C12H12Br4N2O4 [C2/c] was studied in r2SCAN+rVV10, where its formation energy per atom equals -0.23 eV/atom.
Within DFT-r2SCAN, CeCu4Al8 [I4/mmm] is found to have a formation energy per atom of -0.34 eV/atom.
BaPdP2O7 [Pnma] was studied in DFT-r2SCAN, where its formation energy per atom equals -2.37 eV/atom.
Within DFT-r2SCAN, GdBe3As3 [R-3] is found to have a formation energy per atom of -0.64 eV/atom.
monoclinic Na3Sb3O6(AsO4)2 [No. 14] was studied in DFT-r2SCAN, where its formation energy per atom equals -1.65 eV/atom.
Within DFT-r2SCAN, Ce3CuSnS7 [P63] is found to have a formation energy per atom of -1.72 eV/atom.
Within DFT-r2SCAN, rhombohedral RbNa6SbO6 [No. 166] is found to have a formation energy per atom of -1.56 eV/atom.
triclinic rhenium heptafluoride [No. 2] was studied in r2SCAN+rVV10, where its formation energy per atom equals -2.27 eV/atom.
Within r2SCAN+rVV10, monoclinic C14H8O2 [No. 14] is found to have a formation energy per atom of -0.07 eV/atom.
Within DFT-r2SCAN, monoclinic sodium silver copper chloride (Na2Ag2CuCl6) [No. 12] is found to have a formation energy per atom of -1.17 eV/atom.
rhombohedral intermetallic Ni3Pt4 [No. 146] was studied in DFT-r2SCAN, where its formation energy per atom equals -0.08 eV/atom.
Within r2SCAN+rVV10, monoclinic Pb3HgI6Br2 [No. 12] is found to have a formation energy per atom of -0.66 eV/atom.
Within DFT-r2SCAN, monoclinic intermetallic Au4Sn [No. 12] is found to have a formation energy per atom of 0.01 eV/atom.
orthorhombic palladium gallium telluride (Pd8GaTe2) [No. 71] was studied in DFT-r2SCAN, where its formation energy per atom equals -0.33 eV/atom.
rhombohedral intermetallic Ba2LaRh [No. 160] was studied in DFT-r2SCAN, where its formation energy per atom equals -0.31 eV/atom.
Within DFT-r2SCAN, tetragonal intermetallic Mg5Pd4Zn4 [No. 87] is found to have a formation energy per atom of -0.46 eV/atom.